DFT-LDA gives L12 NiPt3 [Pm-3m, no. 221] a bulk modulus B_0 of 295 GPa.
PET-OMat-S (machine-learned potential) predicts that orthorhombic TiNi2Zn [Pmmm, no. 47] has a bulk modulus B_0 of 150 GPa.
Measurements on BaSe (Fm-3m) at ambient pressure find a bulk modulus of 39.6 GPa (298 K, isothermal). PET-OMat-S (machine-learned potential) gives hexagonal barium selenide [P63/mmc, no. 194] (at 0.5 GPa, starting from the wurtzite structure) a bulk modulus B_0 of 29 GPa.
Experimentally, unstrained AlN (P63mc) has a bulk modulus of 201 GPa (ceramic, hot pressed, 1% porosity). DFT-LDA predicts that aluminum nitride (at the lattice parameters of GaN) has a bulk modulus B_0 of 155 GPa.
PET-OMat-S (machine-learned potential) predicts that trigonal FeCo3Ni2 [P3m1, no. 156] has a bulk modulus B_0 of 145 GPa.
r2SCAN+rVV10 predicts that W3MoO8 [P-6m2] has a bulk modulus B_0 of 118 GPa.
MACE-MPA-0 (machine-learned potential) predicts that monoclinic Mg2HfSiO6 [Cc, no. 9] has a bulk modulus B_0 of 100 GPa.
DFT (PBEsol) predicts that cubic platinum diphosphide [Pa-3, no. 205] (at the lattice parameters of PtAs2) has a bulk modulus B_0 of 84 GPa.